{"formula": "S2 Se4 W3", "sg": "No. 156", "xc": "HSE06+D3(BJ)", "remark": "doubtful: it includes the strain energy of another functional's geometry", "formation energy from the elements [eV per atom]": -0.71}
{"formula": "Sn1 Ta1 Ti2", "sg": "No. 131", "xc": "TM", "remark": "doubtful: it includes the strain energy of another functional's geometry", "formation energy from the elements [eV per atom]": -0.29}
{"formula": "Ge1 Hf2 Nb1 Si2", "sg": "No. 65", "xc": "hybrid DFT (HSE06)", "formation energy from the elements [eV per atom]": -0.43}
{"formula": "Ta2MoSe2Te4", "sg": "P3m1", "xc": "PET-OMat-S (machine-learned potential)", "remark": "doubtful: it includes the strain energy of another functional's geometry", "formation energy from the elements [eV per atom]": -0.39}
{"formula": "Zr5AlC2", "sg": "P-6m2", "xc": "DFT (r2SCAN)", "formation energy from the elements [eV per atom]": -0.66}
{"formula": "As1 B2 P1", "sg": "No. 122", "xc": "RPA@r2SCAN", "formation energy from the elements [eV per atom]": -0.33}
{"formula": "Cu2 Te3", "sg": "No. 166", "xc": "r2SCAN+D3(BJ)", "formation energy from the elements [eV per atom]": 0.03}
{"formula": "Ba3SrRh2O8", "sg": "P-3m1", "xc": "MS-PBEl", "remark": "doubtful: it includes the strain energy of another functional's geometry", "formation energy from the elements [eV per atom]": -1.69}
{"formula": "Cu3 Ga2 Ni3", "sg": "No. 47", "xc": "SOGGA11", "formation energy from the elements [eV per atom]": -0.21}
{"formula": "Se4 Sn2 Ta1 Te2", "sg": "No. 156", "xc": "rev-vdW-DF2", "formation energy from the elements [eV per atom]": -0.18}
{"formula": "Cu2 Hg1 Pb1 S3 Se1", "sg": "No. 9", "xc": "hybrid DFT (HSE06)", "remark": "doubtful: it includes the strain energy of another functional's geometry", "formation energy from the elements [eV per atom]": -0.24}
{"formula": "NaCuBi2O2S2", "sg": "P-4m2", "xc": "r2SCAN+D3(BJ)", "formation energy from the elements [eV per atom]": -0.95}
{"formula": "Li3 Mg1 Pt4 Zn4", "sg": "No. 8", "xc": "DFT-LDA", "remark": "doubtful: it includes the strain energy of another functional's geometry", "formation energy from the elements [eV per atom]": -0.55}
{"formula": "A15 Cr3Pt", "sg": "Pm-3n", "xc": "DFT-LDA", "formation energy from the elements [eV per atom]": -0.02}
{"formula": "S1 Sc3 Zn1", "sg": "No. 63", "xc": "hybrid DFT (HSE06)", "formation energy from the elements [eV per atom]": -1.00}
{"formula": "Al1 Cu5", "sg": "No. 10", "xc": "optB86b-vdW", "remark": "doubtful: it includes the strain energy of another functional's geometry", "formation energy from the elements [eV per atom]": -0.08}
{"formula": "B2 Mn5 Si1", "sg": "No. 140", "xc": "SCAN+rVV10", "remark": "doubtful: it includes the strain energy of another functional's geometry", "formation energy from the elements [eV per atom]": -0.37}
{"formula": "Li1 O4 Sc1 Zn2", "sg": "No. 39", "xc": "hybrid DFT (HSE06)", "formation energy from the elements [eV per atom]": -2.26}
{"formula": "NiAgB2F8", "sg": "P-3m1", "xc": "revTPSS", "remark": "doubtful: it includes the strain energy of another functional's geometry", "formation energy from the elements [eV per atom]": -2.03}
{"formula": "Co2 Fe3 Mn2 Pt1", "sg": "No. 12", "xc": "DFT (PBEsol)", "formation energy from the elements [eV per atom]": 0.02}
{"formula": "Hf4 Sc1 Tl5", "sg": "No. 123", "xc": "TM", "remark": "doubtful: it includes the strain energy of another functional's geometry", "formation energy from the elements [eV per atom]": -0.04}
{"formula": "Ag3 Ni1 Pt3 Sn1", "sg": "No. 38", "xc": "SevenNet-l3i5 (machine-learned potential)", "formation energy from the elements [eV per atom]": -0.08}
{"formula": "NiGa2", "sg": "P4/mmm", "xc": "SCAN", "remark": "doubtful: it includes the strain energy of another functional's geometry", "formation energy from the elements [eV per atom]": -0.30}
{"formula": "Cu7 Ni1", "sg": "No. 225", "xc": "DFT (PBEsol)", "formation energy from the elements [eV per atom]": 0.00}
{"formula": "Hf4ZrN4", "sg": "I4/m", "xc": "hybrid DFT (HSE06)", "formation energy from the elements [eV per atom]": -1.63}
{"formula": "Al1 Ir1 Rh1 Zn1", "sg": "No. 215", "xc": "PET-OMAD-S (machine-learned potential)", "formation energy from the elements [eV per atom]": -0.69}
{"formula": "CaNiN (calcium nickel nitride)", "sg": "No. 123", "xc": "RPA@r2SCAN", "remark": "doubtful: it includes the strain energy of another functional's geometry", "formation energy from the elements [eV per atom]": -0.59}
{"formula": "Ga2 Y1 Zn2", "sg": "No. 139", "xc": "DFT (r2SCAN)", "formation energy from the elements [eV per atom]": -0.48}
{"formula": "RbVP2O8", "sg": "C2/m", "xc": "DFT (r2SCAN)", "formation energy from the elements [eV per atom]": -2.47}
{"formula": "V2Mo3", "sg": "R-3m", "xc": "RPA@r2SCAN", "formation energy from the elements [eV per atom]": -0.13}
{"formula": "HgBe4Se2Te3", "sg": "R3m", "xc": "hybrid DFT (HSE06)", "formation energy from the elements [eV per atom]": -0.47}
{"formula": "ordered PtGeTe0.5Se0.5", "sg": "No. 4", "xc": "DFT-LDA", "remark": "doubtful: it includes the strain energy of another functional's geometry", "formation energy from the elements [eV per atom]": -0.45}